| compound | space group | method | result |
|---|---|---|---|
| Au2Ag6P | Immm, No. 71 | HSE06 | near-Fermi-level density of states (DOS, window half-width ≈ 0.2 eV) 0.254 states/eV per atom |
| In2Al2NAs3 | P-4m2 | PBEsol | volume 22.0 Å³ per atom |
| Sr2Rh2Pd | Immm, No. 71 | LDA | near-Fermi-level density of states (DOS, window half-width ≈ 0.2 eV) 0.717 states/eV per atom |
| MgHgSe2 | Cc, No. 9 | PET-OMAD-S (machine-learned potential) | volume 27.4 Å³ per atom |